five-layer Aurivillius Sr$_2$Bi$_4$Ti$_5$O$_{18}$ in Aea2; r2SCAN+rVV10; net spin moment 0.0 μ_B/atom
Ba4Pt3O9 in P1; r2SCAN0; net spin moment 0.0 μ_B/atom
orthorhombic ScMg$_3$Pt$_4$ in Pmma; r2SCAN; net spin moment 0.0 μ_B/atom
orthorhombic NaCd$_4$O$_5$ in Immm; r2SCAN+rVV10; net spin moment 0.1 μ_B/atom
monoclinic PtAs in P2$_1$/c; r2SCAN; net spin moment 0.0 μ_B/atom
tetragonal BaAg$_2$SiS$_4$ in I$\bar{4}$2m; r2SCAN+rVV10; net spin moment 0.0 μ_B/atom
orthorhombic CaMnSnO$_4$ in Pmc2$_1$; r2SCAN+U; net spin moment 0.0 μ_B/atom
tetragonal La$_2$Te in I4/mmm; r2SCAN+rVV10; net spin moment 0.0 μ_B/atom
orthorhombic MgNb$_3$N$_4$ in Cmmm; r2SCAN; net spin moment 0.0 μ_B/atom
orthorhombic ordered MgTe$_{0.75}$Se$_{0.25}$ in Pmn2$_1$; r2SCAN; net spin moment 0.0 μ_B/atom
tetragonal CuAlGeSe$_4$ in I$\bar{4}$; r2SCAN; net spin moment 0.0 μ_B/atom
tetragonal Fe$_2$CoPt$_4$Cu in P4mm; r2SCAN; net spin moment 1.2 μ_B/atom